First-principles data

MACE-MPA-0 (machine-learned potential) predicts that tetragonal Mn7InN2 [P4/mmm, No. 123] has an enthalpy of formation of -0.21 eV atom⁻¹.

rVV10 gives rhombohedral CaY3Al8 [R3m, No. 160] (remark: doubtful: it includes the strain energy of another functional's geometry) an enthalpy of formation of -0.48 eV atom⁻¹.

r2SCAN predicts that rhombohedral NbAg4 [R-3m, No. 166] has an enthalpy of formation of 0.12 eV atom⁻¹.

PBEsol predicts that Nb3Si4C7 [R3m] has an enthalpy of formation of 0.03 eV atom⁻¹.

PBEsol predicts that monoclinic Ag2Cu3NiSn2 [Pm, No. 6] has an enthalpy of formation of 0.00 eV atom⁻¹.

PET-OMat-S (machine-learned potential) gives trigonal ZnCd5S2Te4 [P3m1, No. 156] an enthalpy of formation of -0.49 eV atom⁻¹.

MACE-MPA-0 (machine-learned potential) predicts that tetragonal Na3RhO4 [I4/mmm, No. 139] has an enthalpy of formation of -1.19 eV atom⁻¹.

MS-B86bl gives tetragonal Ta3Cu4 [I4/mmm, No. 139] an enthalpy of formation of 0.07 eV atom⁻¹.

PBEsol predicts that tetragonal LaPt2As [I-42d, No. 122] has an enthalpy of formation of -0.71 eV atom⁻¹.

PBEsol predicts that orthorhombic AgAuGa8 [C222, No. 21] has an enthalpy of formation of -0.04 eV atom⁻¹.

HSE06 predicts that orthorhombic CaPdSn2 [Cmcm, No. 63] has an enthalpy of formation of -0.69 eV atom⁻¹.

optB88-vdW gives trigonal Ta3W2Mo4 [P-3m1, No. 164] (remark: doubtful: it includes the strain energy of another functional's geometry) an enthalpy of formation of -0.13 eV atom⁻¹.

MACE-MPA-0 (machine-learned potential) gives orthorhombic Pt5Ni7 [Pmmm, No. 47] an enthalpy of formation of -0.06 eV atom⁻¹.

HSE06 gives CaMoS4 [I41/a] an enthalpy of formation of -0.88 eV atom⁻¹.

HSE06 predicts that Cs3KAg2As2 [Pm] has an enthalpy of formation of -0.41 eV atom⁻¹.

vdW-DF2 gives rhombohedral BaAu2Si [R3m, No. 160] (remark: doubtful: it includes the strain energy of another functional's geometry) an enthalpy of formation of -0.31 eV atom⁻¹.